CeZrPd2Sb2 (No. 12), [11-20] axis strained by +3%, remaining dimensions unchanged by PBEsol → highest zone-centre vibration of the computed cell 184.8 cm⁻¹, largest spin moment on one atom 0.776 μB, energy relative to the unstrained cell 11.09 meV/atom, uniaxial stress, positive in tension 5.404 GPa
Al3BP4 (No. 186) by PBEsol → highest zone-centre vibration of the computed cell 653.8 cm⁻¹, energy of mixing from BP and AlP in the P63mc structure 124.6 meV/atom
AgF3 (No. 167) by PET-OMAD-S (machine-learned potential) → highest zone-centre vibration of the computed cell 542.0 cm⁻¹
Ga3AsN2 (No. 36) by PET-OMAD-S (machine-learned potential) → highest zone-centre vibration of the computed cell 584.3 cm⁻¹, energy of mixing from GaN and GaAs in the P63mc structure 159.0 meV/atom
MnCr2Se4 (No. 2), -3% biaxial (001) strain at constant perpendicular cell length by PBEsol → highest zone-centre vibration of the computed cell 294.9 cm⁻¹, largest spin moment on one atom 3.690 μB, energy relative to the unstrained cell 14.99 meV/atom, mean in-plane stress, positive in tension -4.420 GPa
Ga4Ge2TeSe (I-4) by HSE06 → highest zone-centre vibration of the computed cell 294.9 cm⁻¹, energy of mixing from Ga2GeTe and Ga2GeSe in the I-42d structure 8.660 meV/atom
BaGaSi (No. 187) by PET-OMat-S (machine-learned potential) → highest zone-centre vibration of the computed cell 322.2 cm⁻¹, energy of mixing from BaSi2 and BaGa2 in the P-3m1 structure -41.73 meV/atom
BiS2 (No. 4) by rVV10 → highest zone-centre vibration of the computed cell 450.3 cm⁻¹
La2SbTe (No. 12) by PET-MAD-S 1.6 (machine-learned potential) → highest zone-centre vibration of the computed cell 132.9 cm⁻¹
BaSrMgMoO6 (No. 216) by r2SCAN → highest zone-centre vibration of the computed cell 808.2 cm⁻¹
Co2Ni3Ag (No. 123) by EAM (force field) → highest zone-centre vibration of the computed cell 296.2 cm⁻¹
KNaCu2Se2 (P-3m1) by PET-OMAD-S+D3(BJ) (machine-learned potential) → highest zone-centre vibration of the computed cell 240.6 cm⁻¹
TaVO5 (No. 2) by PBEsol → highest zone-centre vibration of the computed cell 938.2 cm⁻¹, energy of mixing from Ta2O5 and V2O5 in the C2/c structure 21.50 meV/atom
Ag2ZnSiSe2S2 (No. 5) by r²SCAN+D3(BJ)-ATM → highest zone-centre vibration of the computed cell 492.3 cm⁻¹
BaSrY4O8 (No. 216) by HSE06 → highest zone-centre vibration of the computed cell 573.5 cm⁻¹, energy of mixing from BaY2O4 and SrY2O4 in the Fd-3m structure 2.851 meV/atom
ZrVAs (Fmmm) by PET-MAD-S 1.6 (machine-learned potential) → highest zone-centre vibration of the computed cell 286.7 cm⁻¹
HfZrTaNb5S12 (P1) by r2SCAN → highest zone-centre vibration of the computed cell 422.4 cm⁻¹, energy of mixing from Zr2TaNb5S12 and Hf2TaNb5S12 in the P1 structure 0.199 meV/atom
Cs3BS2O (No. 6) by r2SCAN → highest zone-centre vibration of the computed cell 1327 cm⁻¹
KHBrI (No. 1) by PBEsol → highest zone-centre vibration of the computed cell 1554 cm⁻¹
Ag2HgSiTe4 (No. 121) by r2SCAN → highest zone-centre vibration of the computed cell 343.4 cm⁻¹
Ru2PdAl2 (Fmm2) by PET-OMat-S (machine-learned potential) → highest zone-centre vibration of the computed cell 346.8 cm⁻¹
ZnSnSbP (No. 9) by N12 → highest zone-centre vibration of the computed cell 329.5 cm⁻¹, energy of mixing from ZnSnP2 and ZnSnSb2 in the I-42d structure 28.92 meV/atom
Cs2FeF5 (P4/mmm) by r2SCAN → highest zone-centre vibration of the computed cell 522.7 cm⁻¹, largest spin moment on one atom 4.122 μB
Cd2TeS (No. 115) by r2SCAN → highest zone-centre vibration of the computed cell 249.9 cm⁻¹, energy of mixing from CdTe and CdS in the F-43m structure 39.44 meV/atom
Cs2KRbAg2Sb2 (No. 6) by HSE06 → highest zone-centre vibration of the computed cell 183.9 cm⁻¹, energy of mixing from CsRbAgSb and CsKAgSb in the Ama2 structure -0.066 meV/atom
VIrRh2 (No. 123) by PET-OMAD-S (machine-learned potential) → highest zone-centre vibration of the computed cell 270.5 cm⁻¹, energy of mixing from VIr3 and VRh3 in the Pm-3m structure -3.787 meV/atom
Cu2TlBSe4 (I-4) by r2SCAN → highest zone-centre vibration of the computed cell 509.1 cm⁻¹, energy of mixing from CuBSe2 and CuTlSe2 in the I-42d structure 36.19 meV/atom
PbI2 (No. 36) by rVV10 → highest zone-centre vibration of the computed cell 121.8 cm⁻¹
CsRb2AuC4N4 (No. 9) by r2SCAN → highest zone-centre vibration of the computed cell 2140 cm⁻¹, energy of mixing from Cs3AuC4N4 and Rb3AuC4N4 in the R3c structure 1.429 meV/atom
CuAgMnSbS4 (I-4) by MACE-MPA-0 (machine-learned potential) → highest zone-centre vibration of the computed cell 262.8 cm⁻¹
Ca6Se5 (No. 12) by HSE06 → highest zone-centre vibration of the computed cell 246.7 cm⁻¹
YAuLi (No. 8) by PET-MAD-S 1.6 (machine-learned potential) → highest zone-centre vibration of the computed cell 405.0 cm⁻¹